Computed values

Al1 B4 Mg1 (space group Immm, no. 71), neutral Mg vacancy, 24-atom supercell, referenced to the pure elements | DFT-LDA (remark: doubtful: it includes the strain energy of another functional's geometry) | E_f: 2.4 eV
ordered Mg0.8Zn0.2O (space group R-3m, no. 166), neutral Zn-on-Mg antisite (site 2 of 2), 40-atom supercell, referenced to the pure elements | DFT (PBEsol) | E_f: 2.8 eV
In1 N1 (space group F-43m, no. 216), neutral N vacancy, N-rich limit, 32-atom supercell | r2SCAN meta-GGA (remark: doubtful) | E_f: 1.8 eV
face-centered cubic Ti, neutral vacancy, 27-atom supercell, referenced to the pure elements | DFT (PBEsol) | E_f: 2.0 eV [lab value: Ti (P63/mmc): vacancy formation energy 1.27 eV]
ordered Ge0.5Si0.5O2 (space group Cmmm, no. 65), neutral O vacancy (next to 1 Ge and 2 Si), biaxially strained by +2% in the (001) plane (tetragonal {001}), cell of 24 atoms, relative to the elemental phases | DFT (PBEsol) | E_f: 4.7 eV
thiogallate-type CdAl2S4, neutral S vacancy, 35-atom supercell, referenced to the pure elements | DFT-LDA (remark: doubtful: it includes the strain energy of another functional's geometry) | E_f: 3.6 eV
SnPb3S4 (space group Cmmm), neutral S vacancy (next to 4 Pb and 2 Sn), 32-atom cell, from the pure elements | DFT (PBEsol) | E_f: 2.0 eV
ordered W0.5Mo0.5GeSi (space group Cmmm, no. 65), neutral W vacancy, 36-atom supercell, referenced to the pure elements | r²SCAN+D3(BJ) (remark: doubtful: it includes the strain energy of another functional's geometry) | E_f: 2.7 eV
ordered CdS0.6Se0.2Te0.2 (space group Cm, no. 8), neutral Se-on-S antisite (site 2 of 3), 30-atom supercell, referenced to the pure elements | optB88-vdW (remark: doubtful: it includes the strain energy of another functional's geometry) | E_f: 0.4 eV
Al1 In1 O3 (space group R3c, no. 161), neutral In-on-Al antisite, 40-atom supercell, referenced to the pure elements | SevenNet-l3i5 (machine-learned potential) | E_f: 4.3 eV
ordered CsI0.5Br0.5 (space group I4/mmm, no. 139), neutral Br vacancy, 32-atom supercell at -0.8% equibiaxial strain parallel to (001), pure elements as reservoirs | PET-OMat-S (machine-learned potential) | E_f: 3.6 eV
wurtzite GaN (space group P63mc), neutral Ga vacancy, 36-atom cell, N-rich | PET-OMat-S (machine-learned potential) | E_f: 6.2 eV